Computed values

crystal; symmetry; case; method; remark; Griffith mode-I fracture toughness (lowest over the crack front's directions) [MPa m^0.5]; Griffith mode-I fracture toughness (highest over the crack front's directions) [MPa m^0.5]
lead monoselenide (PbSe); Fm-3m; decohesion between adjacent (100) planes; DFT-r2SCAN; "this method missed its lab check; leaves out plastic flow and lattice trapping"; 0.203; 0.206